DFT results

HfTi2VSi4 (Pmmm) / PET-OMat-S (machine-learned potential) (remark: without LO-TO splitting) / maximum zone-center phonon frequency (no LO-TO splitting): 394 1/cm
ZrTiV2O8 (C222), under uniaxial strain of -1.5% in the [100] direction / DFT (r2SCAN) / theoretical band gap Eg: 0.0 eV
bismuth antimonide (BiSb) (P63/mmc) / PBE+D3(BJ) / formation energy: 0.1 eV/atom
orthorhombic barium iodide (Pnma) / HSE06@PBE / theoretical minimum direct band gap: 4.418 eV
hafnium disulfide (HfS2) (Fd-3m) / DFT (PBE) / harmonic average of the effective mass of holes over crystal directions: 0.480 mₑ
ZrTiNb2N4 (R3m) / DFT (r2SCAN) / formation energy: -1.6 eV/atom
PbSe (Cmcm) / rev-vdW-DF2 / maximum distance from Se to its first-shell neighbors: 3.096 Å
lanthanum yttrium oxide (LaYO3) (P3m1) / HSE06@PBE / theoretical band gap Eg: 5.9 eV